| Crystal | System | Method | Remark | Result |
|---|---|---|---|---|
| O3(ad) on an Ir(111) slab preloaded with 1.9 acac ligands per nm² | 1.61 nm² cell, acac: acetylacetonate | rev-vdW-DF2 | an adsorbed state may be short-lived; it may split as it lands | shortest bond from adsorbate O to surface Ir 1.99 Å; longest O-O bond length within the adsorbate 1.46 Å |
| Mo-substituted SnO2 (P42/mnm, Sn-site dopant fraction x = 4.17%, N_Mo = 1.1×10²¹ cm⁻³) | periodically doped with neutral impurities, r2SCAN cell parameters from before doping, excluding SOC | TASK on r2SCAN geometries | not checked against measurements | shift of the valence band edge on doping (aligned at the host's cores) 0.004 eV; spectral weight kept by the valence band edge 100 %; share of the valence band edge on Mo 0.0 %; spin splitting of the valence band edge (minority minus majority) -0.003 eV; shift of the conduction band edge on doping (aligned at the host's cores) 0.144 eV; spectral weight kept by the conduction band edge 96 % |
| GaN | Ca substituting for Ga next to P substituting for N, charge +1, C1 symmetry, local vibrational mode: the 3rd highest of 3, in a phonon gap | PBEsol at r2SCAN's lattice | its lab check passed, but had no case like this | harmonic wavenumber 430 cm-1 |
| one Sc atom on a free-standing h-BN monolayer with a four-atom vacancy (one N atom plus its three nearest neighbors removed) | at the transition state for crossing the sheet | r2SCAN+rVV10 | - | distance from the sheet's mid-plane 0.00 Å; Bader charge of Sc 2.02 e; Hirshfeld moment of Sc 0.01 μB; net spin moment 3 μB; shortest Sc-N distance 2.04 Å; shortest Sc-B distance 2.66 Å |
| the reaction AlH2(CH3O)* → AlH2* + CH3O* on Al-terminated Al3Ta(110) | - | optB88-vdW//rev-vdW-DF2 | the same calculation in rev-vdW-DF2 missed its lab check; the top lies below the separated reactants or products | activation barrier from the adsorbed reactant 0.49 eV; energy of the transition state relative to the gas-phase reactant -1.97 eV |
| Sb in place of one Ta atom 2.2 Å below the Ta(110) surface | - | rev-vdW-DF2 | - | height of Sb above the clean surface's top atoms -2.32 Å; displacement of Sb from the lattice site 0.08 Å; distance from Sb to the nearest Ta 2.89 Å; Bader charge of Sb -0.74 e; largest displacement of a host atom 0.10 Å |
| o-Hf0.5Zr0.5O2 (Pca2₁, polar) | Hf16Zr16O64 SQS (one configuration), (011) film, in-plane strain 0% biaxial, single domain, long axis labelled 1, polarization axis labelled 3 with its sense taken from the fluorite parent | DFT-LDA | not checked against measurements | piezoelectric constant d33,f of a clamped film (along its normal) -1.74 pm/V |
| hydroxylated (0001) surface of wurtzite-type ZnO, bearing 5.6 bridging OH groups per square nanometre | reaction O-H* + Hf(NEtMe)4 → O-Hf(NEtMe)3* + HNEtMe (first ligand exchange), in-plane supercell area 1.08 nm² | r2SCAN+rVV10 | not checked against measurements; other bonds change too; the polar slab has an unscreened field | reaction energy (from the separated reactants to the separated products) -2.77 eV; reaction energy (from the separated reactants to the adsorbed products, before desorption) -3.41 eV; desorption energy of the gaseous product 0.63 eV |
| ZnF* dissociation to Zn* and F* on the Rh(111) surface | - | r2SCAN+rVV10//rev-vdW-DF2 | the same calculation in rev-vdW-DF2 missed its lab check; the slab's lower magnetic state isn't used | activation barrier from the adsorbed reactant 0.73 eV |
| SiBr2(CH3)2(ads) → SiBr2CH3(ads) + CH3(ads) on Mo(110) | - | rev-vdW-DF2 | this method missed its lab check; the path may rise further; only an estimate, as no saddle converged; further bonds break past the saddle | activation barrier from the adsorbed reactant 0.13 eV; energy of the transition state relative to the gas-phase reactant -0.82 eV |
| otherwise clean 2×1-reconstructed Si(001) with one C atom at the closest like top site that shares no bond with the site | reaction BH2* → BH* + H* (decomposition of an adsorbed fragment; the group's H moves to a surface Si atom that is three or more bonds from its site, and its B atom bonds to a surface Si atom that is bonded to its site) at the two atoms of one dimer (Si-BH2 and Si-H), in-plane supercell area 2.36 nm² | rev-vdW-DF2//r2SCAN+rVV10 | not checked against measurements; the reference surface relaxed to a lower form; the surface rearranged as it relaxed | reaction energy 0.45 eV; reaction energy (to the product, at the best site found) -0.66 eV |
| hydroxylated bixbyite In2O3(111), with 3.4 bridging OH per nm² | etch step HF(g) → F (on 1 In) + H (on 1 O) (HF splitting its H-F bond, starting over In and O), A_cell = 1.78 nm² | r2SCAN+rVV10 | - | highest occupied level of the slab (before the step, relative to vacuum) -5.78 eV; lowest unoccupied level of the slab (before the step, relative to vacuum) -4.04 eV; change in the cell's outward dipole (with the products adsorbed, from the surface before the step) -0.32 e Å |